Computed values

crystal & space group & functional & remark & formation energy [eV atom⁻¹] \\
\hline
Ti5Si & Cmmm & vdW-DF-cx & doubtful: it includes the strain energy of another functional's geometry & -0.30 \\